First-principles data

With r2SCAN meta-GGA, we obtain for a (101)-oriented La2TiN3 surface (space group #63) a work function of 2.34 eV.

Calculations on Mg3(BO3)(OH)2F (space group P21/m) with HSE06 hybrid DFT yield a computed smallest direct band-gap energy E_g,dir of 5.89 eV.

Calculations on MgHgSn2P4 (space group #82) with HSE06 hybrid DFT yield a computed band gap of 1.32 eV.

Calculations on n = 3 Ruddlesden–Popper Sr4Ti3O10 with DD-r2SCANH with spin-orbit coupling yield a DD-r2SCANH minimum direct gap minus fundamental gap of 0.32 eV.

Calculations on NdCu3Fe4O12 (space group #204) with r2SCAN+U yield a mass per unit volume of 6.14 g/cm3 and a ΔE vs. competing phases of 21 meV atom⁻¹.

Calculations on MgV6O5F19 (space group #1) with r2SCAN+U yield a shear modulus of elasticity of 16 GPa and a Young's modulus E of 39 GPa.

With r2SCAN meta-GGA, we obtain for matlockite-type strontium fluorochloride a total magnetic moment per atom of 0.00 μB per atom.

Experimentally, GaP (F-43m) has a shear modulus of 56.5 GPa and a Young's modulus of 139 GPa (polycrystal, 298 K). Calculations on gallium phosphide with r2SCAN meta-GGA yield a shear modulus of elasticity of 58 GPa and a Young's modulus E of 142 GPa.

With r2SCAN meta-GGA, we obtain for Rb2NaInF6 (space group Fm-3m) a mean atomic volume of 16.2 Å³ per atom.

With r2SCAN+U, we obtain for TiV2O6 (space group #8) a formation energy per atom of -2.65 eV/atom.

With vdW-DF-cx, we obtain for IrSbSe4 (space group #12) a mass per unit volume of 7.57 g/cm3 and a ΔE vs. competing phases of 13 meV atom⁻¹.

With HSEsol, we obtain for Zn3MnS4 (space group P3m1) a maximum local magnetic moment of 4.21 μ_B, a volume magnetization μ_0M of 0.00 T and a lowest energy among non-FM spin configurations, referenced to FM of -104 meV per magnetic atom.

Calculations on a (111)-oriented ThMgC surface (space group #129) with r2SCAN meta-GGA yield a surface energy per unit area of 1.05 J m⁻².

Calculations on NaV2O4 (space group C2/c) with r2SCAN+U yield a shear modulus of elasticity of 40 GPa and a Young's modulus E of 103 GPa.

With r2SCAN meta-GGA, we obtain for ScIn7 (space group #123) a mean atomic volume of 24.6 Å³ per atom.

Calculations on a (131)-oriented La2MgO4 surface (space group #64) with r2SCAN meta-GGA yield a surface energy per unit area of 1.14 J m⁻².

With HSEsol, we obtain for Rb2SnTe4 (space group #14) a computed smallest direct band-gap energy E_g,dir of 1.91 eV, a mass per unit volume of 4.56 g/cm3 and a ΔE vs. competing phases of 19 meV atom⁻¹.

With r2SCAN+U, we obtain for CaCuF4 (space group I4/mcm) a maximum local magnetic moment of 0.79 μ_B, a volume magnetization μ_0M of 0.00 T and a lowest energy among non-FM spin configurations, referenced to FM of -1 meV per magnetic atom.

With r2SCAN meta-GGA, we obtain for LaPdCuGa2 (space group P4/nmm) a mass per unit volume of 7.81 g/cm3, a ΔE vs. competing phases of 17 meV atom⁻¹, a cohesive energy of 4.19 eV/atom and a DOS at E_F of 0.66 per eV per atom.

With HSE06+D3, we obtain for Mg4ZnSe5 (space group R3m) a mean atomic volume of 24.6 Å³ per atom.

With r2SCAN meta-GGA, we obtain for a (100)-oriented Ti2NbTl surface (space group #63) a surface energy per unit area of 1.78 J m⁻².

With r2SCAN+U, we obtain for Mg3NiO4 (space group #139) a shear modulus of elasticity of 128 GPa and a Young's modulus E of 310 GPa.

Calculations on Sr3Zr2O7 (space group Ccce) with HSE06 hybrid DFT yield a computed smallest direct band-gap energy E_g,dir of 5.48 eV.

Calculations on NaTlBi2 (space group #123) with r2SCAN meta-GGA yield a formation energy per atom of -0.19 eV/atom.

Calculations on AsF5 (space group P63/mmc) with QSGW yield a computed band gap of 12.79 eV.

Calculations on SrBi2W4O16 (space group #15) with r2SCAN+rVV10 yield a shear modulus of elasticity of 32 GPa and a Young's modulus E of 84 GPa.

With r2SCAN meta-GGA, we obtain for Li2Cd2O3 (space group #12) a shear modulus of elasticity of 40 GPa and a Young's modulus E of 102 GPa.

With r2SCAN+rVV10, we obtain for Tl2HgSnTe4 (space group #121) a bulk modulus K of 27 GPa.

Calculations on CuC3N4H5S (space group #14) with r2SCAN+rVV10 yield a formation energy per atom of 0.04 eV/atom.

Calculations on HfCrSi (space group #62) (non-spin-polarized) with r2SCAN meta-GGA yield a mass per unit volume of 9.56 g/cm3, a cohesive energy of 5.37 eV/atom and a DOS at E_F of 0.459 per eV per atom.

With r2SCAN meta-GGA, we obtain for TbNiGa (space group #62) (remark: 4f moments left out) a total magnetic moment per atom of 0.00 μB per atom.

With r2SCAN meta-GGA, we obtain for VFe4Co (space group #123) a maximum local magnetic moment of 2.96 μ_B, a volume magnetization μ_0M of 1.71 T and an absolute DOS spin polarization at E_F of 22 %.